Calculated properties

r²SCAN ΔSCF predicts that an In atom (with a share of the trapped electrons; neighbours O at 2.14, 2.18, 2.22 and 2.47 Å; nearest metal In at 2.93 Å; 1.75 Å from the defect) at an O vacancy (charge 0; the missing O was bonded to 2 In and 1 Zn; nearest metals In at 1.6 Å, In at 1.7 Å, Zn at 2.2 Å, Ga at 3.2 Å and Zn at 3.3 Å) in low-density non-crystalline InGaZnO4 (mass density 5.24 g/cm³) (remark: not checked against measurements; a learned potential made the glass) has a ΔEB(In 3d) with respect to the pristine-film In average of -0.28 eV.